r²SCAN gives calcium nickel nitride (P4/mmm) an elastic tensor component C13 of 34.57 GPa, an elastic tensor component C33 of 518.0 GPa, an elastic tensor component C44 of 30.18 GPa, a Poisson's ratio (Voigt–Reuss–Hill average) of 0.271, a polycrystalline longitudinal elastic wave velocity vl of 6.690 km/s and a transverse acoustic velocity vT in polycrystalline form of 3.750 km/s.

rSCAN predicts that Pd3Al (I4/mmm) (remark: doubtful: it includes the strain energy of another functional's geometry) has a formation energy from the elements of -0.62 eV atom⁻¹.

MACE-MPA-0+D3(BJ) (machine-learned potential) gives In2Ga4Te3S3 (Cm) a cell volume per atom of 26.4 Å³/atom.

MS2 predicts that Ir4CoAl5 (P4/mmm) (ε_biax = +2.4% in the (001) plane, all other strains zero) has a net spin moment of 0.06 μ_B/atom.

HSE06 predicts that kesterite Ag2ZnSiS4 (under biaxial strain of -3% in the (001) plane) has a cell volume per atom of 20.6 Å³/atom.

AM05 predicts that Ni5Ag3 (Pmm2) has a net spin moment of 0.29 μ_B/atom.

r²SCAN predicts that SrFeN2 (Cmce) (+1.5% biaxial strain in the (100) plane) has a cell volume per atom of 14.2 Å³/atom.

r²SCAN gives PbGe2SSe2 (Imm2) (at p = 6 GPa) (remark: doubtful) a n(589 nm) of 5.371.